r2SCAN+rVV10 gives a parallel bilayer of boron phosphide on WS2 with its upper layer shifted 5/6 of the cell's long diagonal from AbA Ab stacking (sites lettered from the bottom, anions in capitals, strained to a common lattice, AbA Bc is at 1/3) (remark: not checked against measurements) an energy relative to AbA Bc stacking of 37.90 meV per unit cell, an interlayer spacing d (between the facing atomic planes) of 3.661 Å and an electrostatic potential difference (vacuum above minus vacuum below) of 92.3 mV.